crystal & space group & system & method & result \\
\hline
(001) Zr$_{2}$CN surface & I4$_{1}$/amd & - & r²SCAN & electron work function 2.79 eV \\
Mg$_{3}$BiSb$_{5}$ & I2$_{1}$2$_{1}$2$_{1}$ & - & r2SCAN's bands fitted to HSE06's (with spin-orbit coupling) & band gap used in the calculation (HSE06 with spin-orbit coupling) 1.07 eV \\
Pd16S7 & I-43m & spin-orbit: if heavy & phonons alone in r2SCAN, at 300 K & intrinsic (phonon-limited) resistivity ρ$_{e}$-ph at T = 300 K (r²SCAN plus SOC correction, if any) 187.32 μΩ cm; electron MFP at 300 K (r²SCAN, incl. SOC correction if any) 1.9 nm \\
Ga$_{3}$AsS$_{3}$ & Cm & temperature: 300 & Boltzmann equation in PET-MAD, on a structure that the potential relaxed and DFT didn't & MLIP-BTE fraction of phonon thermal conductivity arising from intermode tunneling at 300 K 0.39 %; MLIP-BTE ratio of four-phonon to total scattering for heat-conducting modes at T = 300 K 9.8 %; phonon mean free path at 50% cumulative lattice thermal conductivity at 300 K (BTE, machine-learning potential) 107.5 nm; lattice contribution to the a-axis thermal conductivity at 300 K (MLFF + BTE) 12.49 W m⁻¹ K⁻¹; lattice thermal conductivity along the b axis at 300 K from the Boltzmann transport equation with a machine-learning potential 16.28 W m⁻¹ K⁻¹; phonon thermal conductivity along the c axis at 300 K from the BTE with an ML potential 8.82 W m⁻¹ K⁻¹ \\
(010) Rb$_{4}$Pd$_{2}$PoSe$_{2}$S surface & Pmm2 & - & r2SCAN+rVV10 & electron work function 4.43 eV \\
Ta$_{2}$CuC & R$\bar{3}$m & - & r²SCAN & density 13.27 g cm⁻³; formation energy with respect to competing phases 230 meV/atom; crystal binding energy relative to isolated atoms 7.15 eV atom⁻¹; DOS(E$_{F}$) 0.61 per eV per atom \\
KBa$_{2}$P & R$\bar{3}$m & - & r²SCAN & density 2.52 g cm⁻³; formation energy with respect to competing phases 3 meV/atom; crystal binding energy relative to isolated atoms 2.85 eV atom⁻¹; DOS(E$_{F}$) 0.50 per eV per atom \\
KInBiSb2P & Pnma & temperature: 300 & Boltzmann equation in PET-MAD, on a structure that the potential relaxed and DFT didn't & average lattice thermal conductivity at 300 K from the Boltzmann transport equation with a machine-learned potential 1.41 W m⁻¹ K⁻¹; κ$_{L}$ along the highest-κ$_{L}$ direction (BTE, MLIP, 300 K) 2.93 W m⁻¹ K⁻¹; phonon thermal conductivity κ$_{ph}$ in the direction where it is lowest, from the Boltzmann equation with an ML potential at 300 K 0.54 W m⁻¹ K⁻¹; lattice thermal conductivity anisotropy ratio κ$_{max}$/κ$_{min}$ at 300 K (BTE, machine-learned potential) 5.39; orientation-averaged phonon thermal conductivity at 300 K excluding phonon-isotope scattering (BTE with MLIP force constants) 1.42 W m⁻¹ K⁻¹; MLIP-predicted mean relative line width of the phonon modes at 300 K from the Peierls-Boltzmann equation 1.73 % \\